According to PBEsol+DMFT at 600 K, paramagnetic, Fe2GeO4 (space group Fd-3m) (double counting: following, kelvin: 600) has a charge gap of the paramagnetic DMFT solution of 1.7 eV, a largest long-time local moment (z component, paramagnetic DMFT) of 3.9 μ_B and a largest unscreened (instantaneous) local moment along one axis within DMFT of 3.88 μ_B. Experimentally, Fe2GeO4 (spinel, Fd-3m) has an optical gap of 2.3 eV (single crystal, approximate, optical absorption edge).